Calculated properties

SrRhGa3 (space group I4mm), (100) surface, 13.0 Å film by HSE06 (remark: doubtful: it includes the strain energy of another functional's geometry) => surface energy σ 0.93 J m-2
rhombohedral FeCoPtNi(11-20) surface (space group R3m), 6.5 Å thick film by MACE-MPA-0 (machine-learned potential) => surface energy σ 2.10 J m-2
brookite titanium(IV) oxide(010) surface (space group Pbca), 4.6 Å thick film by BLYP (remark: doubtful: it includes the strain energy of another functional's geometry) => surface energy σ 0.63 J m-2; vs measured: TiO2 (brookite, Pbca): mean surface energy 1 J/m² (calorimetry)
rhombohedral Cd2Zn3S3Se2(11-20) surface (space group R3m), 6.0 Å thick film by HSE06 => surface energy σ 0.37 J m-2
rhombohedral Sc2SbS(10-10) surface (space group R-3m), 9.9 Å thick film by HSE06 (remark: doubtful: it includes the strain energy of another functional's geometry) => surface energy σ 1.07 J m-2
tetragonal BaRu2BP(100) surface (space group I4mm), 6.0 Å thick film by TM (remark: doubtful: it includes the strain energy of another functional's geometry) => surface energy σ 1.95 J m-2
cubic Ca6Mg2N(111) surface (space group Fm-3m), 5.9 Å thick film by HSEsol (remark: doubtful: it includes the strain energy of another functional's geometry) => surface energy σ 0.59 J m-2
orthorhombic TaNb2Mo3(010) surface (space group Cmmm), 4.6 Å thick film by PET-OMat-S (machine-learned potential) => surface energy σ 2.39 J m-2
orthorhombic Ag5Sn(010) surface (space group Cmmm), 12.1 Å thick film by vdW-DF2 => surface energy σ 0.71 J m-2
tetragonal HfZr5In4(110) surface (space group P4/mmm), 4.4 Å thick film by r2SCAN+SOC (remark: doubtful: it includes the strain energy of another functional's geometry) => surface energy σ 1.45 J m-2
orthorhombic IrCuB(010) surface (space group Fdd2), 9.9 Å thick film by r2SCAN+SOC (remark: doubtful: it includes the strain energy of another functional's geometry) => surface energy σ 2.01 J m-2
orthorhombic AcBr2I(001) surface (space group Cmcm), 9.5 Å thick film by r2SCAN+SOC (remark: doubtful: it includes the strain energy of another functional's geometry) => surface energy σ 0.16 J m-2
triclinic BaVSn2F8(110) surface (space group P-1), 10.4 Å thick film by r2SCAN => surface energy σ 0.26 J m-2
trigonal Ru5Co3(11-20) surface (space group P3m1), 6.6 Å thick film by r2SCAN (remark: doubtful) => surface energy σ 2.86 J m-2
tetragonal SrAuP(100) surface (space group I4_1md), 6.4 Å thick film by SG4 (remark: doubtful: it includes the strain energy of another functional's geometry) => surface energy σ 0.97 J m-2
tetragonal SrCuCrAs2(100) surface (space group I-4m2), 4.0 Å thick film by HSE06 (remark: doubtful: it includes the strain energy of another functional's geometry) => surface energy σ 0.64 J m-2